Calculated properties

pristine tungsten (110) surface, one impact of a neutral 35 eV Ar atom, incident along the normal, on a line that passes 0.87 Å from W at the top and 0.84 Å from W 2.1 Å below the top, slab at 0 K, at the moment of the greatest force on the projectile by PBEsol on r2SCAN geometries (remark: not checked against measurements; one trajectory, not a mean) -> potential energy (relative to the slab at rest and the projectile far away) 20.97 eV
Si(100)-(2×1):Br with one Br per dimer Si atom, one impact of a neutral 15 eV Ar atom, incident along the normal, aimed at a point 0.1 Å from the highest atom, which is Br, on a line that passes 0.10 Å from Br 2.1 Å above the top and 0.70 Å from Si at the top, slab at 0 K, at the moment of the greatest force on the projectile by RPBE on r2SCAN geometries (remark: not checked against measurements; one trajectory, not a mean) -> potential energy (relative to the slab at rest and the projectile far away) 10.91 eV
pristine platinum (111) surface, one impact of a neutral 6.8 eV Xe atom, 30° off-normal incidence, aimed along a line 1.38 Å from one top-layer Pt atom and 1.12 Å from another, substrate temperature 0 K, at the instant of maximum force on the projectile by DFT (r2SCAN) (remark: not checked against measurements; one trajectory, not a mean) -> potential energy (relative to the slab at rest and the projectile far away) 3.24 eV
graphite (0001), one impact of a neutral 56 eV Ar atom, incident along the normal, aimed at a point 0.1 Å from the middle of the widest gap between the top atoms, on a line that passes 1.32 Å from C at the top and 1.36 Å from C at the top, slab at 0 K, at the moment of the greatest force on the projectile by RPBE on r2SCAN geometries (remark: not checked against measurements; one trajectory, not a mean) -> potential energy (relative to the slab at rest and the projectile far away) 23.02 eV